Simulation summary

Calculations on PdNaCs₂Cl₆ [I4/mmm, No. 139] with r²SCAN+rVV10 yield an E_form of -1.71 eV atom⁻¹.
With r²SCAN, we obtain for IrLu₂Ge₂ [C2/m, No. 12] a density of 11.69 g cm⁻³, a signed distance to the hull of all other phases (positive above) of -6 meV/atom, an atomization energy per atom of 5.68 eV atom⁻¹ and a D(EF) of 0.36 per eV per atom.
Calculations on cesium auride [Fm-3m, No. 225] with r²SCAN+rVV10 yield a density of 6.04 g cm⁻³ and an atomization energy per atom of 2.51 eV atom⁻¹. Experimentally, CsAu (CsCl type, Pm-3m) has a density of 7.065 g/cm³.
With r²SCAN+U, we obtain for GaFe₄ZnO₈ [R3m, No. 160] a magnetic moment of 0.00 Bohr magnetons per atom.
Calculations on SnOsZrMg [F-43m, No. 216] with r²SCAN yield a density of 9.87 g cm⁻³, a signed distance to the hull of all other phases (positive above) of 115 meV/atom and an atomization energy per atom of 5.00 eV atom⁻¹.
With r²SCAN+U+V (U and V by linear response), we obtain for W₂Mn₃Cl₁₂ [P31m, No. 157] (element: W) a maximum local magnetic moment (r2SCAN+U+V) of 4.50 Bohr magnetons.
Calculations on ScNbS2 [R-3m] (no spin) with r²SCAN yield a cell volume per atom of 16.8 Å³ per atom.
With r²SCAN+U+rVV10, we obtain for CsTlCr2Cl6 [Cc] a largest local moment of 3.43 Bohr magnetons, a Js of 0.00 T and a FM stabilisation energy against the most favourable competing order of -18.2 meV per magnetic atom.
Calculations on BeCaSiO₄ [P6₃, No. 173] with r²SCAN yield an E_form of -3.18 eV atom⁻¹.
Calculations on ZnBaSi [P-6m2, No. 187] with GGA-PBEsol yield a density of 4.98 g cm⁻³ and a D(EF) of 0.36 per eV per atom.
With GGA-PBE, we obtain for Gd2CdS4 [Fd-3m] a density of 4.99 g cm⁻³, a signed distance to the hull of all other phases (positive above) of 16 meV/atom and an atomization energy per atom of 4.58 eV atom⁻¹. Experimentally, Gd2CdS4 (Th3P4 type, I-43d) has a density of 5.76 g/cm³.
Calculations on β-rhenium tetrachloride with r²SCAN yield a cell volume per atom of 26.1 Å³ per atom.